Calculated properties

WC predicts that Sn2CuAu2Ni3 in Pm (remark: doubtful: it includes the strain energy of another functional's geometry) has a ΔE_f of 0.02 eV atom⁻¹.
GGA-PBEsol gives IrNaS2 in P-3m1 an elastic modulus C13 of 40.57 GPa, an elastic modulus C33 of 96.14 GPa, an elastic modulus C44 of 26.99 GPa, a Poisson's ratio (Voigt–Reuss–Hill average) of 0.279, a polycrystalline longitudinal sound velocity of 4.498 km s⁻¹ and a polycrystalline shear wave velocity of 2.490 km s⁻¹.
GGA-PBEsol predicts that ZnMnSrP in P4/nmm has a ΔE_f of -0.56 eV atom⁻¹.
r²SCAN gives V2MoSn in Ama2 (+0.75% biaxial strain in the (010) plane) a longest Sn bond length in the first coordination shell of 2.841 angstrom and a lattice strain perpendicular to the (010) planes of -0.714 %.
EAM (force field) predicts that AuAg6 in R-3m (at 5 GPa) has an average volume per atom of 16.7 Å3/atom.
r²SCAN gives Hg2Pb3MgTe6 in C2 an average volume per atom of 41.1 Å3/atom.
r²SCAN gives PdCo3Mn in Imm2 a density of states within about 0.2 eV of the Fermi energy of 0.776 states/eV per atom, a spin polarization P close to the Fermi level of -59.10 % and a largest single-site spin moment (m_max) of 3.248 μB.
r²SCAN predicts that TlAs2 in P6/mmm has an average volume per atom of 23.1 Å3/atom.
HSE06+D3(BJ) gives C3H7NO2Se in P212121 (remark: doubtful: it includes the strain energy of another functional's geometry) a ΔE_f of -0.44 eV atom⁻¹.
SevenNet-l3i5 (machine-learned potential) gives In4NiPd2 in R-3m a softest optical mode frequency at q = 0 (negative if unstable) of 58.12 cm-1.
rVV10 predicts that C12H4F4Cl2O2 in P-1 (remark: without LO-TO splitting) has a highest optical phonon frequency at Γ of 3129 cm-1.
HSE gives Hg2Be3SSe4 in R3m an average volume per atom of 21.0 Å3/atom.
GGA-PBEsol gives ordered ZnS0.25Te0.75 in R3m an average volume per atom of 25.7 Å3/atom.
GGA-PBEsol gives HfSi3O8 in C2/m a ΔE_f of -2.88 eV atom⁻¹.
HSE predicts that rhombohedral AlBiO3 in R3c has an average volume per atom of 11.1 Å3/atom.
GGA-PBEsol gives NbLu3O7 in Pnma (lattice fixed to that of La3NbO7) a softest optical mode frequency at q = 0 (negative if unstable) of -71.27 cm-1, an average high-frequency dielectric constant of 4.712 and a long-wavelength index of refraction (isotropic average) of 2.171.
PBE0 predicts that CaSiF6 in R-3 (+1% uniaxial strain along [0001]) has an energy at which optical absorption first reaches 10 per micrometre of 11.42 eV, a R(589 nm) of 2.138 %, a n at 589 nm of 1.343, an optical extinction coefficient at a wavelength of 589 nm of 0.000, a n at 193 nm of 1.382 and an optical extinction coefficient at a wavelength of 193 nm of 0.000.
B3PW91 gives ordered GaTe0.625Se0.375 in Pm (ordering with Pm symmetry, 36% of pairs unlike) a computed E_g^dir of 1.529 eV.
CAM-B3LYP predicts that PdSeBr in C2/m (lattice fixed to that of PdSBr) has a computed E_g^dir of 4.945 eV.
PET-OMat-S (machine-learned potential) gives CoFe9Mn2 in P-6m2 a modulus of rigidity (Hill average) of 127.7 GPa, a modulus of elasticity (Hill average) of 306.8 GPa, an elastic modulus C11 of 363.4 GPa, an elastic modulus C12 of 96.56 GPa, an elastic modulus C13 of 61.67 GPa and an elastic modulus C33 of 375.4 GPa.
MACE-MPA-0 (machine-learned potential) gives SnPu in Fm-3m (remark: not the ground state) an average volume per atom of 32.0 Å3/atom.
PBEsol+D3(BJ) gives LaSH in P-6m2 (at 12 gigapascals) a computed E_g^dir of 2.143 eV.
DFT-LDA gives SiHBr3 in P63 an electron band mass of 0.82 m_e.
GGA-PBEsol gives NiAu3Mo in C2/c a ΔE_f of 0.20 eV atom⁻¹.
GGA-PBEsol predicts that Al5Ni2Ru3 in P2/m ((001) biaxial strain, ε = -0.75%) has a density of states within about 0.2 eV of the Fermi energy of 0.244 states/eV per atom, a strain energy per atom of 1.653 meV per atom and an average in-plane stress (tensile positive) of -2.788 GPa.
r²SCAN predicts that Al3Pd4La in C2/m has a density of states within about 0.2 eV of the Fermi energy of 0.453 states/eV per atom.
CHGNet 0.3.0 (machine-learned potential) gives Fe2Ni3Ge in P-3m1 (at 3 GPa) an average volume per atom of 11.4 Å3/atom.
SevenNet-l3i5 (machine-learned potential) predicts that NiCo3Zr2 in R-3m has an elastic modulus C44 of 44.00 GPa, a Poisson's ratio (Voigt–Reuss–Hill average) of 0.369, a polycrystalline longitudinal sound velocity of 5.390 km s⁻¹, a polycrystalline shear wave velocity of 2.457 km s⁻¹ and a Debye temperature (elastic) of 343.4 K.
GGA-PBEsol predicts that Au6TiY2 in P6/mmm has a magnetic moment of 0.06 Bohr magnetons per atom.
HSE06+D3(BJ) gives C7H8Se in P21 an electron band mass of 1.45 m_e.
GGA-PBEsol predicts that NaHSe in P21/m (+1.5% shear strain between [001] and [010]) has a computed E_g of 2.34 eV.
MACE-MPA-0 (machine-learned potential) gives ordered Mo0.5W2.5Ta in Pm (remark: without LO-TO splitting) a highest optical phonon frequency at Γ of 220 cm-1.